Computed values

When TiSe3 (space group P21/m) is calculated with r2SCAN+rVV10, the bulk interlayer spacing is 9.19 Å and the minimum interlayer atom–atom distance is 3.87 Å.
When neodymium tribromide (NdBr3) (space group No. 63) is calculated with r2SCAN+rVV10, the bulk interlayer spacing is 6.33 Å and the minimum interlayer atom–atom distance is 3.85 Å.
When ScHfTe4 (space group No. 10) is calculated with r2SCAN+rVV10, the bulk interlayer spacing is 6.66 Å and the minimum interlayer atom–atom distance is 3.88 Å.
We ran r2SCAN+U+rVV10 on C4H10CoKN2O7 (space group P2/c) and found that its bulk interlayer spacing is 7.33 Å and its minimum interlayer atom–atom distance is 1.77 Å.
When Cu2Mg3Cl8 (space group No. 12) is calculated with r2SCAN+rVV10, the bulk interlayer spacing is 5.84 Å and the minimum interlayer atom–atom distance is 3.15 Å.
We ran r2SCAN+rVV10 on PtAu2F6 (space group No. 14) and found that its bulk interlayer spacing is 3.62 Å and its minimum interlayer atom–atom distance is 2.77 Å.
When Nb3TeI7 (space group P3m1) is calculated with r2SCAN+rVV10, the bulk interlayer spacing is 6.95 Å and the minimum interlayer atom–atom distance is 3.79 Å.
When BaSr2Pt (space group No. 63) is calculated with r2SCAN+rVV10, the bulk interlayer spacing is 7.22 Å and the minimum interlayer atom–atom distance is 4.45 Å.